formula & space group & functional & remark & result \\
\hline
C6Cl2N2S2Se2 & P21/c & r2SCAN+rVV10 shifted to the HSE06 gap & - & optical absorption coefficient for vertical transitions at a wavelength of 589 nm 30 per μm \\
CoNa4O8Pd3 & C2/m & r2SCAN+U shifted to the HSE06 gap & - & optical absorption coefficient for vertical transitions at a wavelength of 589 nm 9.8 per μm \\
Cl6K2MnNa & I4/m & r2SCAN+U+rVV10 shifted to the HSE06 gap & - & optical absorption coefficient for vertical transitions at a wavelength of 589 nm 8.0 per μm \\
AuOSeY & Cmme & r2SCAN shifted to the HSE06 gap & - & optical absorption coefficient for vertical transitions at a wavelength of 589 nm 11 per μm \\
AuCl6CuK2 & I4/mmm & r2SCAN+rVV10 shifted to the HSE06 gap & - & optical absorption coefficient for vertical transitions at a wavelength of 589 nm 37 per μm \\
K3O17Ti8 & Cm & r2SCAN+U shifted to the HSE06 gap & - & optical absorption coefficient for vertical transitions at a wavelength of 589 nm 9.0 per μm \\
Cl2GePm2 & R-3m & r2SCAN+rVV10 shifted to the HSE06 gap & 4f levels left out & optical absorption coefficient for vertical transitions at a wavelength of 589 nm 35 per μm; η_max of an ideal 0.5 μm thick solar cell (direct transitions only) 8.4 % \\
AgNa4O8Pd3 & C2/m & r2SCAN shifted to the HSE06 gap & - & optical absorption coefficient for vertical transitions at a wavelength of 589 nm 19 per μm \\
F8HgLiZn2 & Cmmm & r2SCAN shifted to the HSE06 gap & - & optical absorption coefficient for vertical transitions at a wavelength of 589 nm 6.5 per μm \\
As2CsCu3Na2 & R-3m & r2SCAN shifted to the HSE06 gap & - & optical absorption coefficient for vertical transitions at a wavelength of 589 nm 19 per μm \\
ZnIn2F4 & P21/m & r2SCAN+rVV10 shifted to the HSE06 gap & - & optical absorption coefficient for vertical transitions at a wavelength of 589 nm 7.8 per μm \\
Cl7Cs2Cu & I4/mmm & r2SCAN+rVV10 shifted to the HSE06 gap & - & optical absorption coefficient for vertical transitions at a wavelength of 589 nm 38 per μm \\